Simulation summary

Calculations on Pb2Ni(PO4)2 (space group P21/c) with HSE06 hybrid DFT yield a calculated min. direct gap of 5.07 eV and a calculated E_g^SOC of 4.75 eV.